## Pd4NbTi [Pmmm, #47]
r2SCAN meta-GGA results
Vzz(Ti): 1.71 ×10²¹ V/m²
Ti quadrupolar asymmetry parameter ηQ: 0.42
absolute value of eQV_zz/h at the titanium nucleus: 10.2 MHz
frequency of the uppermost Ti NQR line: 2.14 MHz
Vzz(Nb): -3.68 ×10²¹ V/m²
Nb quadrupolar asymmetry parameter ηQ: 0.53

## Y6SiP2Se3 [C2/m, #12]
r2SCAN meta-GGA results
lightness in the CIE L*a*b* color space: 59
CIE a*: 1
b* coordinate in CIELAB colour space: 0.00
CIELAB chroma C*: 1

## NiPdGe [P-62m]
r2SCAN meta-GGA results
electronic DOS at the Fermi energy: 0.26 per eV per atom

## AgPdBa2 [Fm-3m, #225]
r2SCAN meta-GGA results
interband ε2 at 0.5 eV: 0.04
interband ε2 at 0.75 eV: 0.06
interband ε2 at 1 eV: 0.07
interband ε2 at 1.25 eV: 0.22
interband ε2 at 1.5 eV: 4.3
interband ε2 at 2 eV: 17

## AlPt2ScCa [I-4m2, #119]
r2SCAN meta-GGA results
formation energy from the elements: -1.1 eV per atom

## C5H6S4 [C2/c, #15]
r²SCAN+rVV10 results
NN C–H separation: 1.08 Å
shortest C–C distance: 1.38 Å
NN C–S separation: 1.68 Å

## BiAu2Y5 [I4/mcm, #140]
r2SCAN meta-GGA results
cell volume per atom: 27 Å³/atom

## MgSc2Ca [P4mm, #99]
r2SCAN meta-GGA results
Ca 3d partial density of states at the Fermi level per eV per Ca atom: 0.66
Sc 3d partial density of states at the Fermi level per eV per Sc atom: 0.84

## KCr5Se8 [C2/m]
r2SCAN meta-GGA results
Vzz(K): 1.55 ×10²¹ V/m²
K quadrupolar asymmetry parameter ηQ: 1
absolute value of eQV_zz/h at the potassium nucleus: 2.26 MHz
frequency of the uppermost K NQR line: 1.31 MHz

## TaTlH2Cl8 [P-1, #2]
r²SCAN+rVV10 results
calculated smallest valence-to-conduction band separation at the same k-point: 2.89 eV
calculated band gap in the presence of spin-orbit coupling: 2.80 eV

## C11H11ClN2O2S [P-1]
r²SCAN+rVV10 results
bulk elastic modulus: 12 GPa

## Bi2ZnRa2 [Ibam, #72]
HSE06 hybrid DFT results
calculated VBM–CBM gap: 0.8 eV

## Pt6Ni5Co [Immm, #71]
r2SCAN meta-GGA results
calculated band gap in the presence of spin-orbit coupling: 0.00 eV

## Bi2Sn [C2/m, #12], 119Sn Mössbauer parameters
r²SCAN+rVV10 results
δIS (Sn, rel. to CaSnO3 or SnO2): 2.52 mm/s
quadrupole splitting ΔEQ of Sn: -0.26 mm/s
Vzz(Sn): 3.15 ×10²¹ V/m²
Sn quadrupolar asymmetry parameter ηQ: 0.25

## CuIrNiSr [R3m, #160]
r2SCAN meta-GGA results
lightness in the CIE L*a*b* color space: 77
CIE a*: -1
b* coordinate in CIELAB colour space: -1
CIELAB chroma C*: 2

## VCsS3 [P-1, #2]
r²SCAN+rVV10 results
mean Bader effective charge QB of Cs: 0.83 e
mean Bader effective charge QB of V: 1.57 e
mean Bader effective charge QB of S: -0.80 e

## Sn2IrLa6 [P-62m, #189]
r2SCAN meta-GGA results
density of states at the Fermi energy including spin-orbit interaction: 1.03 per eV per atom

## BiLa3O2 [I4/mmm, #139]
HSE06 hybrid DFT results
calculated VBM–CBM gap: 0.0 eV

## SnCrRbCl6 [P312, #149], 119Sn Mössbauer parameters
r²SCAN+rVV10 results
δIS (Sn, rel. to CaSnO3 or SnO2): 4.36 mm/s
quadrupole splitting ΔEQ of Sn: -0.31 mm/s
Vzz(Sn): 3.79 ×10²¹ V/m²
Sn quadrupolar asymmetry parameter ηQ: 0.02

## Ga2ZnAu2Sr [P-3m1, #164]
r2SCAN meta-GGA results
Sr 4d partial density of states at the Fermi level per eV per Sr atom: 0.45
Au 5d partial density of states at the Fermi level per eV per Au atom: 0.078
Zn 3d partial density of states at the Fermi level per eV per Zn atom: 0.008
Ga 4s partial density of states at the Fermi level per eV per Ga atom: 0.041
Ga 4p partial density of states at the Fermi level per eV per Ga atom: 0.43

## Ru2O5 [C2/c, #15]
r2SCAN meta-GGA results
magnetic moment per atom: 0.0 μ_B/atom

## La5ZnSn2 [I4/mcm]
r2SCAN meta-GGA results
Vzz(Zn): 2.91 ×10²¹ V/m²
Zn quadrupolar asymmetry parameter ηQ: 0.00
absolute value of eQV_zz/h at the zinc nucleus: 8.58 MHz
frequency of the uppermost Zn NQR line: 2.58 MHz
Vzz(Sn): 10.0 ×10²¹ V/m²
Sn quadrupolar asymmetry parameter ηQ: 0.99

## Cu2Ba3O6 [I4/mmm, #139]
r2SCAN meta-GGA results
Vzz(Cu): 1.96 ×10²¹ V/m²
Cu quadrupolar asymmetry parameter ηQ: 0.13
absolute value of eQV_zz/h at the copper nucleus: 10.4 MHz
frequency of the uppermost Cu NQR line: 5.22 MHz

## Ag3K2FrP2 [R-3m, #166]
HSE06 hybrid DFT results
calculated VBM–CBM gap: 1.6 eV